{"compound": "Br-passivated 2×1 Si(100) surface with each dimer atom capped by a single Br", "system": "one impact of a neutral 25 eV Ar atom, incident along the normal, on a line that passes 0.93 Å from Br 2.1 Å above the top and 0.70 Å from Si at the top, slab at 0 K, depths below the host's highest atom, negative above it", "method": "r2SCAN molecular dynamics", "remark": "one trajectory, not a mean", "distance from the projectile to its nearest atom (at 38.5 fs) [Å]": 2.45, "distance from the projectile to its nearest atom (at 47.4 fs) [Å]": 2.68, "distance from the projectile to its nearest atom (at 69.7 fs) [Å]": 1.95, "distance from the projectile to its nearest atom (at 97.2 fs) [Å]": 3.19, "distance from the projectile to its nearest atom (at 117.9 fs) [Å]": 3.49, "distance from the projectile to its nearest atom (at 159.9 fs) [Å]": 4.24}